## tetragonal ordered KBr0.5Cl0.5 [P4/mmm], Li_i^0, 32-atom simulation cell
WC results
remark: doubtful: the moment doesn't fit the electron count, so bands are partly filled on this k-mesh
net spin moment of the cell: 0.750 μB
largest spin moment on one atom: 0.040 μB

## monoclinic Mg2GeZnO4 [P2/m]
GGA-PBE results
density: 4.819 g/cm³
mean distance to the nearest neighbour: 2.159 Å
lattice constant a: 5.408 Å
lattice constant b: 3.102 Å
lattice constant c: 5.460 Å
β of the conventional cell: 109.5 °

## trigonal ZnCdMgO3 [P3m1]
HSE06@PBE results
calculated smallest direct gap: 2.547 eV

## triclinic MoTe4Br [P-1]
LDA results
remark: doubtful
mean electron mass: 0.36 m_e